Simulation summary

## α-cristobalite SiO2(101) with 4.9 single silanols per nm², reaction O-W(NtBu)2(NMe2)* + H2O2 → O-W(NtBu)2(OOH)* + HNMe2 (co-reactant's ligand exchange; following O-H* + W(NtBu)2(NMe2)2 → O-W(NtBu)2(NMe2)* + HNMe2; the grafted W is bonded to one O of the surface), 1.63 nm² cell
rev-vdW-DF2//r2SCAN+rVV10 results
remark: r2SCAN+rVV10 missed its lab check on barriers
activation barrier (from the adsorbed state): 0.52 eV
transition-state energy (relative to the separated reactants): -0.21 eV
reverse barrier (from the adsorbed products): 0.74 eV
overall barrier (largest rise from any state to a later one, desorption included): 0.96 eV

## Ni(CH₃N(CH₃)CH₂CHN(CH₃)CH₃)Cl₂* → NiCl₂* + CH₃N(CH₃)CH₂CHN(CH₃)CH₃* on Ni(111)
RPBE//rev-vdW-DF2 results
remark: the barrier may be far too high, as the path may not begin at the reactant's lowest pose
activation barrier from the adsorbed reactant: 1.07 eV

## non-crystalline In–Ga–Zn oxide with [In]:[Ga]:[Zn] = 2:3:1, In atom (bonded to 5 O and 1 H; to 6 O without the defect; 2.06 Å from the defect) at interstitial H (charge -1; as H on metal; nearest metals In at 1.8 Å, In at 2.1 Å, Ga at 2.7 Å, Ga at 2.8 Å and In at 3.2 Å)
DFT (r2SCAN) results
remark: not checked against measurements; a learned potential made the glass; the structure isn't a minimum in HSE06; usually not the lowest form at this charge; includes a lasting rearrangement of the glass; without the cell's charged background, about 0.2 eV higher per unit of positive charge; with the core hole its sign may differ
initial-state In 1s binding-energy shift (relative to its element's mean in the defect-free film): 0.12 eV
initial-state In 1s binding-energy shift (relative to the same atom without the defect): -0.11 eV

## wurtzite Zn₀.₆₇Mg₀.₃₃O:Sc with 8.33% cation-site substitution and 4.17% of cation sites vacant for charge compensation, stress-free, one quasi-random Zn26Mg16Sc4O48 cell
r2SCAN+rVV10 results
density: 4.483 g/cm³
effective polar phonon frequency (perpendicular to c): 443 cm-1
effective polar phonon frequency (along c): 295 cm-1

## a single Cu adatom on Al(111) with Pd in a quarter of its top layer
r2SCAN+rVV10 results
remark: this method missed its lab check on metal adatoms; the added element's arrangement is assumed; one such structure, met by chance
adsorption energy from the free atom, once it has entered or rearranged the surface: -3.608 eV

## zinc blende Ge₀.₅Si₀.₅, Cr_Ge, ordered model, charge -1, 3 unpaired electrons
hybrid DFT (HSE06) results
remark: rough, as its electronic state depends on the k-points; rough, as an atom is too loosely held to be harmonic
on-site force constant of Cr (softest direction): 9.1 eV/Å²
on-site force constant of Cr (intermediate direction): 9.1 eV/Å²
on-site force constant of Cr (stiffest direction): 12.8 eV/Å²

## ZrSi2 [Cmcm], free-standing 0.42 nm diameter [100] nanowire, 3 atoms per repeat, as ZrSi2, 300 K, current along the wire
PBEsol on rescaled r2SCAN geometries results
remark: not checked against measurements; another spin state competes
ballistic conductance (Fermi level shifted by -0.2 eV): 1.82 G₀
ballistic conductance (Fermi level shifted by -0.1 eV): 1.53 G₀
ballistic conductance (Fermi level shifted by +0.1 eV): 1.92 G₀
ballistic conductance (Fermi level shifted by +0.2 eV): 2.83 G₀

## Al-terminated Ni₂Al₃(101̄1) slab carrying adsorbed Al(N(CH₃)₂)Cl₂
rev-vdW-DF2 results
remark: this method missed its lab check on binding energies
harmonic free energy of adsorption at 10 Pa (200 °C): -1.46 eV
harmonic free energy of adsorption at 10 Pa (300 °C): -1.17 eV
harmonic free energy of adsorption at 10 Pa (400 °C): -0.89 eV

## gaseous Co(NO), name: nitrosylcobalt
CCSD(T)//ωB97X-D3(BJ) results
remark: a ground state's spin is unsure; lacks the spin-orbit correction
vertical ionization energy: 7.19 eV

## a 2-atom Fe cluster on bare β-Si3N4(0001), lowest form found, unreacted with the surface
rev-vdW-DF2 results
remark: the same calculation in r2SCAN+rVV10 missed its lab check; the surface is metastable, as it has a lower form
binding energy per atom against isolated adatoms (positive if bound): -0.13 eV
energy to detach one atom as an isolated adatom: -0.27 eV
energy per atom relative to the bulk metal: 0.56 eV
binding energy per atom against free atoms (positive if bound): 4.47 eV

## an adlayer of HCOO on Ir(100), 1.19 nm² cell
rev-vdW-DF2 results
work function (0.8 per nm²): 5.36 eV
mean Bader charge per adsorbate (0.8 per nm²): -0.47 e
work function (2.5 per nm²): 4.67 eV
mean Bader charge per adsorbate (2.5 per nm²): -0.49 e
work function (3.4 per nm²): 4.40 eV
mean Bader charge per adsorbate (3.4 per nm²): -0.50 e

## antiferrodistortive strontium titanium trioxide, F_O-Mg_Ti pair, charge 0, spin 1/2, on the O site with 4 Sr and 2 Ti at a mean 2.49 Å, about C1 symmetry, nucleus: Sr with 11 O at 2.61 to 2.92 Å and 1 F at 2.97 Å, 2.72 Å from the atom with the most spin
r2SCAN on HSE06 geometries results
remark: this charge is never the stable one; some of the distortion may be the host's own
quadrupole coupling eQVzz/h of ⁸⁷Sr: -10.9 MHz
net spin on the atom (in its Voronoi cell): -0.002 electrons